Computed values

Formula & Symmetry & Case & Functional & Remark & Electron effective mass [electron masses] \\
\hline
Pb2TiSnO6 & P4/mmm & - & PW91 & doubtful & 0.73 \\
M'-type YTaO$_{4}$ & - & +2.4% biaxial (001) strain at constant perpendicular cell length & DFT (PBEsol) & - & 1.76 \\
Li5AgCl6 & C2/m & - & DFT-LDA & - & 0.53 \\
AlB5N6 & R3 & at 2 GPa & DFT (PBEsol) & - & 0.45 \\
PbBi2SnO6 & R3 & - & PW91 & doubtful & 0.80 \\
trigonal MgZnPI & P3m1, trigonal & - & PBE+D3 & - & 0.19 \\
monoclinic Hf$_{2}$ZrGeO$_{8}$ & P2, monoclinic & - & DFT (PBE) & - & 1.04 \\
tetragonal Ca$_{4}$CBr$_{4}$ & I4/mmm, tetragonal & using the Ca$_{4}$CCl$_{4}$ cell parameters & DFT (PBEsol) & - & 0.24 \\